DFT results

Within HSE06 hybrid DFT, Ag2 Br1 Cl5 Na4 (Cmmm) (remark: doubtful: it includes the strain energy of another functional's geometry) is found to have an energy of mixing from Na2AgCl3 and Na2AgBr3 in the I4/mmm structure of -3.846 meV/atom.